Calculated properties

r2SCAN gives a neutral vacant Cu site (Va_Cu) (next to 3 Ag and 9 Cu) in monoclinic Ag2Cu7 [C2/m] (27-site supercell) a mean outward displacement of first-shell atoms from the defect site of -0.019 Å and a max. displacement of host atoms of 0.071 Å.

r2SCAN gives a neutral vacant Ca site (Va_Ca) (14-fold site) in trigonal Ca9Sn3O2 [P-3m1] (28-site supercell) a mean outward displacement of first-shell atoms from the defect site of 0.148 Å and a max. displacement of host atoms of 0.386 Å.